DFT results

Al5P3Se3 [Pmm2]
functional: r2SCAN meta-GGA
κ<sub>lat</sub> along the a axis at 300 K from the phonon Boltzmann equation in r2SCAN: 24.61 W/m-K
b-axis lattice thermal conductivity at 300 K from the Boltzmann transport equation with r2SCAN: 10.03 W/m-K
κ<sub>L</sub> along c at 300 K (r2SCAN-BTE): 12.43 W/m-K
thermal-conductivity-weighted median phonon mean free path at 300 K from r2SCAN BTE calculations: 79.4 nm
isotopically pure average lattice thermal conductivity at 300 K (r2SCAN, BTE): 16.71 W/m-K
r2SCAN BTE 4ph share of heat-carrying phonon scattering at T = 300 K: 11.7 %

cubic Os<sub>3</sub>Re [Pm-3m, cubic]
functional: r2SCAN meta-GGA
elastic shear modulus: 249 GPa
Young's modulus: 622 GPa

Sr5Nb4O15 [P-3c1]
functional: r2SCAN meta-GGA
bulk modulus B<sub>0</sub>: 132 GPa

Ca2Pd3 [Immm]
functional: r²SCAN+rVV10
net magnetic moment μ: 0.0 μB per atom

rhombohedral La<sub>4</sub>Ba<sub>3</sub>O<sub>9</sub> [R3, rhombohedral]
functional: r²SCAN0
net magnetic moment μ: 0.0 μB per atom

MgNa<sub>6</sub>Cl<sub>8</sub> Suzuki phase
functional: r2SCAN meta-GGA
net magnetic moment μ: 0.0 μB per atom

orthorhombic Bi<sub>4</sub>Ba<sub>3</sub>KO<sub>12</sub> [Pmm2, orthorhombic]
functional: r²SCAN+rVV10
transport spin polarisation P<sub>t</sub> (negative for minority spin): 0.00 %
root-mean-square band velocity at E<sub>F</sub>: 8.57 10⁵ m/s
ω<sub>p</sub>,min over all directions: 3.55 eV
product of bulk resistivity and electron mean free path: 31.4 10⁻¹⁶ Ω m²
best-axis resistivity scaling figure of merit ρ<sub>0</sub> × λ: 30.2 10⁻¹⁶ Ω m²
resistivity times electron mean free path along the axis where the product is largest: 33.2 10⁻¹⁶ Ω m²

hexagonal AlInO<sub>3</sub> [P6<sub>3</sub>/mmc, hexagonal], temperature: 300
functional: HSE06 hybrid DFT
κ<sub>ph</sub> at 300 K along the most thermally conductive direction, from the BTE at the HSE06 level: 28.78 W/m-K
isotopically pure mean κ<sub>L</sub> at 300 K (HSE06, BTE): 27.40 W/m-K
Γ<sub>4ph</sub>/Γ<sub>total</sub> of heat-carrying modes (300 K, BTE, HSE06): 2.6 %
phonon mean free path at which the normalized cumulative κ<sub>L</sub> reaches 0.5 (BTE with HSE06, T = 300 K): 93.5 nm
lattice thermal conductivity along the a axis at 300 K from the Boltzmann transport equation with HSE06: 28.78 W/m-K
BTE-calculated LTC along the b axis at 300 K using HSE06: 28.78 W/m-K

hexagonal Zn<sub>3</sub>Ni<sub>2</sub>Zr [P6/mmm, hexagonal]
functional: r2SCAN meta-GGA
ρ<sub>calc</sub>: 8.01 g/cm^3
energy relative to competing phases: -16 meV per atom
atomisation energy per atom: 3.59 eV/atom
density of states at the Fermi level: 0.73 per eV per atom

AgCdInSe3 [Cm]
functional: r²SCAN+rVV10
κ<sub>lat</sub> along the a axis at 300 K from the phonon Boltzmann equation in r2SCAN: 0.68 W/m-K
b-axis lattice thermal conductivity at 300 K from the Boltzmann transport equation with r2SCAN: 1.04 W/m-K
κ<sub>L</sub> along c at 300 K (r2SCAN-BTE): 0.71 W/m-K
thermal-conductivity-weighted median phonon mean free path at 300 K from r2SCAN BTE calculations: 6.2 nm
isotopically pure average lattice thermal conductivity at 300 K (r2SCAN, BTE): 0.81 W/m-K
r2SCAN BTE 4ph share of heat-carrying phonon scattering at T = 300 K: 41.2 %

tetragonal InZn<sub>2</sub>AgTe<sub>4</sub> [I-42m, tetragonal]
functional: HSE06 hybrid DFT
ω<sub>max</sub>(Γ) in HSE06 without LO-TO splitting: 177 cm^-1
maximum IR mode intensity calculated with HSE06: 395 km/mol per formula unit
ΣI_IR/V (all modes, HSE06): 4.12 km/mol per Å³
HSE06 IR intensity ratio I<sub>max</sub>/ΣI: 38 %
position of the strongest IR peak (HSE06): 164 cm^-1

orthorhombic InZn<sub>2</sub>PN<sub>4</sub> [Pmn2<sub>1</sub>, orthorhombic]
functional: r2SCAN meta-GGA
static k value: 11